Simulation summary

r²SCAN+rVV10 predicts that Rb2Te2 (P-62m, hexagonal) has a density of 3.79 g/cm³, an energy above competing phases of 31 meV/atom and a cohesive energy of 2.67 eV/atom.
r²SCAN+rVV10 predicts that InSrI3 (Cmcm, orthorhombic) has a mass that the first step gives off as I of 21.8 %.
PBEsol gives GdZnAlGe2 (P3m1) a density of 6.48 g/cm³, an energy above competing phases of 3 meV/atom and a states at Fermi level of 0.14 per eV per atom.
r²SCAN+rVV10 gives CuGaSeS (I212121) a bulk modulus of 81 GPa.
HSE06 predicts that calcite-type vanadium(III) borate has a computed least direct gap of 2.90 eV.
PBEsol+DMFT at 600 K gives Ru2Ba5O10 (P63/mmc, hexagonal) a magnetic ions' share of the states at the poorer edge of the gap by DMFT, taken as 0 if there is no gap or a wide band sets it of 30 %.
r²SCAN+rVV10 predicts that Zr5As2Te4 (R-3m, rhombohedral) has a density of 6.91 g/cm³, an energy above competing phases of 12 meV/atom, a cohesive energy of 5.35 eV/atom and a states at Fermi level of 0.28 per eV per atom.
r2SCAN gives tau-Ni23B6 a formation energy of -0.17 eV per atom.
r2SCAN gives a (001)-oriented surface of RuMgLaBaO6 (I-4, tetragonal) (remark: may be polar) a surface energy of 1.32 J/m².
HSE06 gives Mg2SrP2 (P-3m1, trigonal) a computed least direct gap of 2.98 eV.
r2SCAN gives HgCu2SiTe2S2 (C2, monoclinic) a formation energy of -0.29 eV per atom.
r²SCAN+rVV10 gives GaCu2BS4 (I-4, tetragonal) a formation energy of -0.58 eV per atom.